Calculated properties

Crystal  Symmetry  Case  Theory  Remark  Electron effective mass m* [mₑ]
Sb4O3S3  C2, No. 5  -  PBE+D3  doubtful  0.52
Ga3AlO6  Cm  -1% biaxial strain in the (001) plane  LDA  -  0.28